formula, space group, system, method, remark, result
cubic Y2O3, "Ia-3, cubic", +1.2% biaxial strain parallel to (001), DFT-PBEsol, -, electron band mass 0.51 m₀
ZrGeSi2O8, "P2/m, monoclinic", -1% biaxial strain parallel to (100), DFT (r2SCAN), -, directionally averaged hole effective mass (harmonic mean) 1.613 m₀
Zr5CuSn3, "P6_3/mcm, hexagonal", +3% [0001] uniaxial strain, DFT (r2SCAN), -, mean strain normal to the load axis -0.540 %
Y2Sc2GaN5, "R3m, rhombohedral", -, DFT (r2SCAN), -, V/N 12 Å³/atom
ZrTi3O8, "P1, triclinic", +1% biaxial strain parallel to (001), rigid-ion Morse (force field), doubtful, V/N 12 Å³/atom
WRu2N3, "P-6m2, hexagonal", -, DFT-PBEsol, -, calculated density 11.72 g cm⁻³; nearest-neighbor distance averaged over all atoms 2.084 Å; a 2.883 Å; lattice constant c 8.424 Å; average nearest-neighbor distance at the 6-coordinate Ru site 2.234 Å
NbV, Cmmm, +0.75% shear strain between [100] and [001], DFT-PBEsol, without LO-TO splitting, maximum zone-center phonon frequency (no LO-TO splitting) 228 cm⁻¹
ScAlN2, "P4/mmm, tetragonal", constrained to the ScGaN2 lattice, DFT-PBE, -, G_H 136.0 GPa; Young's modulus (Voigt–Reuss–Hill average) 319.8 GPa; c11 389.4 GPa; c12 2.84 GPa; c13 108.6 GPa